Simulation summary

## Hacac adsorbed on Rh(100), Hacac: acetylacetone (enol)
detailed balance with unit sticking on rev-vdW-DF2 results
remark: this method missed its lab check on binding energies
log10 of the desorption rate constant in s⁻¹ (200 °C): -3.0
log10 of the desorption rate constant in s⁻¹ (300 °C): 0.9
log10 of the desorption rate constant in s⁻¹ (400 °C): 3.7

## amorphous In-Ga-Zn oxide (In:Ga:Zn = 2:3:1), O atom (bonded to 2 In and 1 Zn; 3.09 Å from the defect) at an O vacancy (charge 0; the missing O was bonded to 1 In and 2 Ga; nearest metals Ga at 1.7 Å, Ga at 1.8 Å, In at 2.6 Å, In at 3.2 Å and Zn at 3.5 Å)
DFT-r2SCAN results
remark: such values missed their lab check; a learned potential made the glass
quadrupole coupling C_Q of ¹⁷O: 3.18 MHz
field-gradient asymmetry η: 0.51

## gaseous IrOCl4, name: tetrachlorooxoiridium
binary-encounter-Bethe (BEB) theory on G0W0 levels//ωB97X-D3(BJ) results
remark: not checked against measurements
total electron-impact ionization cross section at 12 eV: 0.369 Å²
total electron-impact ionization cross section at 15 eV: 2.67 Å²
total electron-impact ionization cross section at 20 eV: 7.32 Å²
total electron-impact ionization cross section at 30 eV: 13.7 Å²
total electron-impact ionization cross section at 50 eV: 19.0 Å²
total electron-impact ionization cross section at 70 eV: 20.1 Å²

## reaction Ti(cyclo[CCHCHCHCH])(CH3)2(Cp)* → Ti(CH3)2(Cp)* + cyclo[CCHCHCHCH]* on Si/Ti-terminated Ti5Si3(0001)
r2SCAN+rVV10//rev-vdW-DF2 results
remark: the same calculation in rev-vdW-DF2 missed its lab check; run without spin, with rev-vdW-DF2's change with spin added; the program warned about an electronic state; an adsorbate's ring lies on the surface, and has nearly left its metal
activation barrier from the adsorbed reactant: 1.31 eV

## ruthenium (0001) bearing a complete H adlayer in the fcc positions, C atom (bonded to 3 F, and to Ru of the surface) of intact adsorbed CF3, coverage 0.99 per nm²
r2SCAN on r2SCAN+rVV10 geometries results
remark: at best metastable, as a reacted form is lower
Bader charge of C (ground state): 1.69 e
Bader charge of C (with the core hole, counting its charge): 0.92 e
adsorbate's gain of Bader electrons with the core hole (which overstates the charge transfer): 0.66

## niobium disilicide (No. 180), P bound to the Nb vacancy, P next to 4 Nb and 9 Si, host Si displaced off the lattice sites
DFT-r2SCAN results
remark: rough, from a coarse k-mesh
relaxation volume: 0.6 Å³

## HfAl2O5 glass, one Ne atom, at one cell's lowest site, centred 2.23 Å from the nearest atom of the undisturbed glass, closest contact Ne to O 2.37 Å
PBE0-D3(BJ) on r2SCAN+rVV10 geometries results
remark: not checked against measurements; a learned potential made the glass
solution energy (from the free gas, negative if bound): 0.76 eV

## a-InGaZnO (In:Ga:Zn = 3:1:1), O atom (bonded to 2 In, 1 Ga and 1 Zn; 3.99 Å from the defect) at interstitial H (charge -1; as H on metal; nearest metals In at 1.8 Å, In at 2.0 Å, Ga at 3.2 Å, Zn at 3.3 Å and Ga at 3.5 Å)
HSE06 on r2SCAN geometries results
remark: such values missed their lab check; a learned potential made the glass; usually not the lowest form at this charge
quadrupole coupling C_Q of ¹⁷O: 2.62 MHz